DFT results

compound, symmetry, system, method, remark, result
α-AlF3, -, W_i center, DFT-HSE06, this charge state isn't settled, "nearest-neighbour distance dNN of W (neighbour: F), charge +5 1.93 Å; nearest-neighbour distance dNN of W (neighbour: F), charge +4 1.97 Å; nearest-neighbour distance dNN of W (neighbour: F), charge +3 2.05 Å; nearest-neighbour distance dNN of W (neighbour: F), charge +2 2.03 Å; nearest-neighbour distance dNN of W (neighbour: F), charge +1 2.10 Å; nearest-neighbour distance dNN of W (neighbour: F), charge 0 2.01 Å"
CaF2, "Fm-3m, cubic", W_i center, DFT-HSE06, the guest may have taken a host atom's site, "nearest-neighbour distance dNN of W (neighbour: F), charge +5 1.91 Å"